Calculated properties

| formula | system | theory | remark | energy of removal at the most favourable site found, using surface ligands where any are needed [eV] |
|---|---|---|---|---|
| initially clean Cu(111) after adsorption of 13.7 O atoms per nm² | removal of one surface atom as Cu(g), 0.66 nm² surface cell | r²SCAN+rVV10 | not checked against measurements; a rebuilt layer, which a real surface needn't reach; an upper bound | 4.38 |
| initially bare C-type (bixbyite) In₂O₃(111) after HBr adsorption to a surface coverage of 1.7 per square nanometer | removal of one surface atom as H2O(g), 1.78 nm² surface cell | HSE06//r²SCAN+rVV10 | not checked against measurements; an upper bound | 2.33 |
| Cl-covered cubic TaN(100) at a coverage of 20.8 Cl atoms/nm², starting from the clean surface | removal of one surface atom as TaCl(g), 0.77 nm² surface cell | r²SCAN+rVV10 | not checked against measurements; a rebuilt layer, which a real surface needn't reach; an upper bound; r2SCAN+rVV10's magnetism here may be an artefact; the slab may be too thin; the starting surface has a lower form | 6.91 |
| initially bare amorphous InGaZnO4, after adsorbing 7.7 HF per nm² | removal of one surface atom as InF3(g), 1.16 nm² cell | r²SCAN+rVV10 | not checked against measurements; a rebuilt layer, which a real surface needn't reach; an upper bound; one patch of a glass that a learned potential made | 5.25 |